Simulation summary

ScTi$_{4}$Te$_{8}$ (space group R-3m) by r²SCAN+rVV10 → states at Fermi level with spin-orbit coupling 0.43 per eV per atom